Q: What does DFT (PBEsol) give for Hg₂MgSTe₂ in Cm, #8 (remark: without LO-TO splitting)?
A: The top zone-centre optical mode is 338 cm-1.

Task: estimate the MACE-MPA-0+D3(BJ) (machine-learned potential) result for SnTiSr₃O₇ in I4mm, #107 (remark: without LO-TO splitting).
Answer: top zone-centre optical mode 757 cm-1

Q: What does r2SCAN meta-GGA give for U₂Cs₂O₇ in C2/m, #12 ((001) in-plane biaxial strain of +2.25%) (remark: without LO-TO splitting)?
A: The top zone-centre optical mode is 790 cm-1.

Task: estimate the MACE-MPA-0 (machine-learned potential) result for Cu₄Zr₆LuY in I4mm, #107 (remark: without LO-TO splitting).
Answer: top zone-centre optical mode 183 cm-1

Q: What does DFT (PBEsol) give for HgLiFrSe₂ in I4̄m2, #119 (remark: without LO-TO splitting)?
A: The top zone-centre optical mode is 280 cm-1.

Q: What does HSE06 hybrid DFT give for K2Au in P6/mmm (remark: without LO-TO splitting)?
A: The top zone-centre optical mode is 133 cm-1.

Task: estimate the PET-MAD-S 1.6 (machine-learned potential) result for SnGe₁₀C₃ in Imm2, #44 (remark: without LO-TO splitting).
Answer: top zone-centre optical mode 638 cm-1

Q: What does r2SCAN meta-GGA give for NiCo₂Fe in I4̄m2, #119 (remark: without LO-TO splitting)?
A: The top zone-centre optical mode is 297 cm-1.

Q: What does PET-OMat-S+D3(BJ) (machine-learned potential) give for CISb in Pmmn, #59 (remark: doubtful: it relaxed to a cell whose proportions differ from the given one's by over 8%; without LO-TO splitting)?
A: The top zone-centre optical mode is 1086 cm-1.

Task: estimate the PET-OMat-S (machine-learned potential) result for Pb₂SiGe₂ in R3m, #160 (remark: without LO-TO splitting).
Answer: top zone-centre optical mode 353 cm-1

Task: estimate the MACE-MPA-0 (machine-learned potential) result for ScZrFeGe2 in C2/m (remark: without LO-TO splitting).
Answer: top zone-centre optical mode 300 cm-1

Q: What does DFT (PBEsol) give for BiAlPb₂O₆ in Fm3̄m, #225 (remark: without LO-TO splitting)?
A: The top zone-centre optical mode is 718 cm-1.

Q: What does r2SCAN meta-GGA give for UAsTe in P4/nmm, #129 ((001) in-plane biaxial strain of +4.5%) (remark: doubtful; without LO-TO splitting)?
A: The top zone-centre optical mode is 168 cm-1.

Task: estimate the PET-OMat-S (machine-learned potential) result for Pt₄Ge in P1̄, #2 (remark: without LO-TO splitting).
Answer: top zone-centre optical mode 221 cm-1

Task: estimate the PET-OMat-S (machine-learned potential) result for Cr₂P in Pnma, #62 (remark: without LO-TO splitting).
Answer: top zone-centre optical mode 465 cm-1

Task: estimate the DFT (PBEsol) result for CsMgZn3As3 in Pmm2 (remark: without LO-TO splitting).
Answer: top zone-centre optical mode 307 cm-1

Q: What does DFT (PBEsol) give for Al4BP5 in R3m (remark: without LO-TO splitting)?
A: The top zone-centre optical mode is 704 cm-1.

Task: estimate the SevenNet-l3i5 (machine-learned potential) result for CrNaRb₂I₆ in P3̄m1, #164 (remark: without LO-TO splitting).
Answer: top zone-centre optical mode 212 cm-1

Task: estimate the GAM result for CsCuBr2I in I4/mmm (remark: without LO-TO splitting).
Answer: top zone-centre optical mode 239 cm-1

Q: What does rVV10 give for C4H3BrN2 in P21/c (at 4 GPa) (remark: without LO-TO splitting)?
A: The top zone-centre optical mode is 3125 cm-1.

Q: What does DFT (PBEsol) give for Pt₃Pd₃Rh₂ in C222, #21 (remark: without LO-TO splitting)?
A: The top zone-centre optical mode is 235 cm-1.

Task: estimate the PET-OMat-S (machine-learned potential) result for Ga₃CuPd₄Ce₂ in P4̄m2, #115 (remark: without LO-TO splitting).
Answer: top zone-centre optical mode 234 cm-1

Q: What does PET-OMat-S (machine-learned potential) give for Ni₃Co₃FeMn in Amm2, #38 (remark: without LO-TO splitting)?
A: The top zone-centre optical mode is 285 cm-1.

Task: estimate the MACE-MPA-0 (machine-learned potential) result for PtPdTa₂Ge₂ in Pmc2₁, #26 (remark: without LO-TO splitting).
Answer: top zone-centre optical mode 256 cm-1

Task: estimate the MACE-MPA-0 (machine-learned potential) result for ZrSc₂Sr₃O₉ in P3̄m1, #164 (remark: without LO-TO splitting).
Answer: top zone-centre optical mode 713 cm-1

Task: estimate the PET-OMat-S (machine-learned potential) result for AlPdLa in Pnma, #62 (remark: without LO-TO splitting).
Answer: top zone-centre optical mode 244 cm-1

Task: estimate the Stillinger-Weber (force field) result for Zn6Se4TeS in C222 (remark: without LO-TO splitting).
Answer: top zone-centre optical mode 415 cm-1

Task: estimate the PET-OMat-S (machine-learned potential) result for HfNa₂Cl₄Br₂ in C2/m, #12 (remark: without LO-TO splitting).
Answer: top zone-centre optical mode 312 cm-1

Task: estimate the SevenNet-0 (machine-learned potential) result for HfBa₂OS₃ in Immm, #71 (remark: without LO-TO splitting).
Answer: top zone-centre optical mode 310 cm-1

Q: What does PET-OMat-S (machine-learned potential) give for GaAg₅Mn₂ in Pbam, #55 (remark: not the ground state; without LO-TO splitting)?
A: The top zone-centre optical mode is 172 cm-1.

Q: What does MACE-MPA-0 (machine-learned potential) give for SnAl₂GeO₇ in Cm, #8 (remark: without LO-TO splitting)?
A: The top zone-centre optical mode is 887 cm-1.

Q: What does PET-OMat-S (machine-learned potential) give for YPt2Sb in P63/mmc (remark: without LO-TO splitting)?
A: The top zone-centre optical mode is 154 cm-1.